[r2SCAN molecular dynamics] bare (100) face of Ge with tilted dimers in p(2×2) periodicity, recoil ejection of Ge from the surface, kick along the outward normal to the Ge atom, which has 4 Ge-Ge bonds to the surface and lies 1.62 Å below the highest atom, 1.28 nm² cell at 0 K, one trajectory after a recoil of 9.06 eV: F_restoring on Ge at t = 102.8 fs = 1.45 eV/Å, F_restoring on Ge at t = 125.41 fs = 1.26 eV/Å, F_restoring on Ge at t = 152.13 fs = 0.92 eV/Å, F_restoring on Ge at t = 189.4 fs = 0.56 eV/Å, F_restoring on Ge at t = 237.26 fs = 0.29 eV/Å